Within HSE06 hybrid DFT, Ca diffusing interstitially in hexagonal BN (2+ charge state) is found to have a ΔEm for migration in the (0 0 1) plane of 0.45 eV.
Within RPA+ on r2SCAN's orbitals, Cl diffusing interstitially in 3C-SiC (1+ charge state) (remark: this method missed its lab check) is found to have an energy barrier for migration in three dimensions of 1.74 eV.
Within HSE06 hybrid DFT, Au migration by the interstitial mechanism in Y3Al5O12 (Ia-3d) (garnet, charge -1) (remark: r2SCAN's barrier changed by +0.37 eV from the smaller supercell to the larger, so it may not be converged in the cell's size; In r2SCAN a form with the displaced host atom further from the guest, or the host further rearranged, lies up to 0.9 eV below the lowest compact form) is found to have a 3D migration energy barrier Em of 1.12 eV.
Sr migration by the vacancy mechanism in Sr3Co(CN)3 (P63/m) (charge: 2, path: the easiest) was studied in r2SCAN on a learned potential's paths, where its diffusion energy barrier equals 1.30 eV.
Within r2SCAN meta-GGA, O migration by the interstitial mechanism in CoSi2 (Fm-3m) (fluorite-type) is found to have a 3D migration energy barrier Em of 1.17 eV.
Cu vacancy diffusion in copper vanadium oxide (CuV2O6) (No. 2) (ion charge: 2, path: the easiest) was studied in HSE06 on a learned potential's paths, where its diffusion energy barrier equals 0.87 eV.
Within HSE06 hybrid DFT, H migration by the interstitial mechanism in Al2O3 (θ-phase, charge -1) (remark: this method missed its lab check) is found to have a barrier height for migration in the [0 1 0] direction of 1.29 eV.
Ta diffusing interstitially in zinc-blende ZnS (2+ charge state, unpaired electrons: 3) was studied in r2SCAN meta-GGA (remark: If the spin changes on the way, to 1 unpaired electrons, the barrier in r2SCAN could be as low as 1.21 eV; If the spin changes on the way, to 1 unpaired electrons, the barrier in HSE06 could be as low as 1.48 eV; this method missed its lab check), where its energy barrier for migration in three dimensions equals 1.49 eV.